Calculated properties

## bare Cu(100), ordered monolayer of the sulfonic acid C10H5F17O3S (R-SO3H → RSO3* + ½ H2, R = 1H,1H,2H,2H-perfluorodecyl), 3.16 molecules per nm², 1 per cell
rev-vdW-DF2 results
remark: not checked against measurements
ΔE_rxn per molecule (vs uncoated surface + gas, negative if favourable): -1.97 eV
SAM formation energy per area vs the unfunctionalized surface and gas-phase precursor (favorable when negative): -6.2 eV/nm²
substrate work function before coating: 4.81 eV

## amorphous ternary oxide containing indium and gallium in a mole ratio of 2 to 1, O atom (bonded to 3 In; 2.92 Å from the defect) at an O vacancy with one H 2.6 Å away (charge -1; as H on metal; the missing O was bonded to 2 In and 1 Ga; the metals nearest to the vacant site are In at 1.4 Å, In at 1.9 Å, Ga at 2.2 Å, In at 3.4 Å and In at 3.4 Å)
DFT (r2SCAN) results
remark: not checked against measurements; a learned potential made the glass; metals trap two of the electrons, and in HSE06 such forms are almost never as stable as charge +1; without the cell's charged background, about 0.2 eV higher per unit of positive charge; with the core hole its sign may differ
initial-state O 1s core-level binding energy shift relative to the O average in the defect-free film: -0.60 eV
change in the atom's initial-state O 1s binding energy on introducing the defect: -0.20 eV

## bare W(110), C atom (in C2H5; bonded to 3 H and C, and to W of the surface; one of 2 alike) of the adsorbed product of the step ZnEt* → Zn* + Et* (earlier: ZnEt2 dissociates at its bond to Et), coverage 0.88 per nm²
PBEsol ΔSCF on r²SCAN+rVV10 geometries results
remark: its lab check passed, but had no case like this; the product may have lower forms
C 1s core-level binding energy (CLBE, Fermi-level reference, aligned to one measured peak): 285.11 eV

## free-standing wz-ZnO(0001) (bulk space group P6_3mc, thickness of 7 cation layers), 2×2 cell, with 2 × (OH⁻ added on the positive face and H⁺ added on the negative face), doped with 1 Ga for Zn and 1 N for O per 36 Å² cell, dopants in the outermost cation layer at the polarization's positive face
r²SCAN+rVV10 results
remark: not checked against measurements
layer-resolved mean bond-vector change on doping, cation layer 7 from the positive polar surface: 0.00 Å